Calculated properties

formula  space group  functional  bulk modulus B0 [GPa]
Mg8V5O16  C2/m  r2SCAN+U  154
Cu11V6O26  P-1  r2SCAN+U  79
tetragonal Al₄HgMnSe₈  P4̄, No. 81  r2SCAN  39
cubic GaHTi₃  Pm3̄m, No. 221  r2SCAN  133